Computed values

| formula | symmetry | case | method | remark | specific surface energy [J/m^2] |
|---|---|---|---|---|---|
| MoTiN | I41md | (110) facet, 7.4 Å thin film | SevenNet-0 (machine-learned potential) | - | 2.12 |
| Pt2Ti | Immm | (010) facet, 11.3 Å thin film | HSE03+SOC | doubtful: it includes the strain energy of another functional's geometry | 2.72 |
| Ni2Ge3O8 | C2/m | (100) facet, 9.4 Å thin film | DFT (LDA) | doubtful: it includes the strain energy of another functional's geometry | 0.64 |
| SnIn2Se | I-42d | (110) facet, 4.5 Å thin film | DFT-r2SCAN | - | 0.32 |
| Zr5Al3 | I4/mcm | (101) surface, 12.0 Å film | DFT-PBEsol | - | 1.83 |
| In2CuAg2Au3 | Cm | (010) facet, 6.0 Å thin film | DFT-HSE06 | doubtful: it includes the strain energy of another functional's geometry | 0.60 |
| AlCu2Ag | Pmmn | (100) facet, 8.6 Å thin film | EAM (force field) | - | 1.23 |
| MoTaO4 | Cmmm | (100) facet, 3.5 Å thin film | DFT-r2SCAN | - | 1.19 |
| NbScO4 | C2/c | (010) facet, 15.7 Å thin film | GAM | doubtful: it includes the strain energy of another functional's geometry | 0.74 |
| In2AsBi | I-42d | (110) facet, 9.2 Å thin film | DFT-r2SCAN | - | 0.41 |
| α-ReCsO4 | - | (001) facet, 11.0 Å thin film | PET-OMat-S (machine-learned potential) | - | 0.10 |
| MgZr3Ti2 | P4/mmm | (110) surface, 4.3 Å film | SevenNet-l3i5 (machine-learned potential) | - | 1.08 |
| Hg2SnSiAs4 | I-4 | (100) surface, 9.0 Å film | HISS | doubtful: it includes the strain energy of another functional's geometry | 0.67 |
| Ga2IrBa | P63/mmc | (10-10) facet, 11.1 Å thin film | DFT-HSE06 | doubtful: it includes the strain energy of another functional's geometry | 0.97 |
| IrRuO4 | I41md | (110) facet, 8.9 Å thin film | optB86b-vdW | doubtful: it includes the strain energy of another functional's geometry | 2.21 |
| VWZr2C4 | R3m | (11-20) facet, 4.7 Å thin film | DFT-PBEsol | - | 3.21 |
| Ni3Co | Imm2 | (100) facet, 7.3 Å thin film | DFT-HSE06 | doubtful: it includes the strain energy of another functional's geometry | 1.48 |
| InBa2 | Pnma | (010) facet, 11.7 Å thin film | PET-OMat-S (machine-learned potential) | - | 0.32 |
| AlW2V3 | P4/mmm | (101) facet, 11.7 Å thin film | DFT-r2SCAN | - | 3.17 |
| Pd2InAl | P4/mmm | (110) surface, 8.6 Å film | DFT-PBEsol | - | 1.17 |
| ZnRhSc2 | Fm-3m | (110) facet, 4.6 Å thin film | DFT-PBEsol | - | 1.35 |
| In3P2As | P63mc | (10-10) facet, 7.3 Å thin film | DFT-HSE06 | - | 0.52 |
| LaCoSb2 | P4/nmm | (101) surface, 8.0 Å film | DFT-r2SCAN | - | 0.77 |
| HfYSb | P4/nmm | (100) facet, 8.5 Å thin film | DFT (LDA) | - | 1.73 |